DFT results

| Compound | Space group | Method | Conduction-band density-of-states effective mass [mₑ] | Effective DOS Nc (T = 300 K) [per cm³] | CB1–CB2 separation [eV] | Effective mass of a hole (m*h) [mₑ] | Hole DOS effective mass [mₑ] | Valence-band effective DOS at room temperature [per cm³] |
|---|---|---|---|---|---|---|---|---|
| ThAs8O18 | C2/c, monoclinic | r²SCAN | 6.3 | 4e+20 | 0.00 | 3.1 | 2.7 | 1.1e+20 |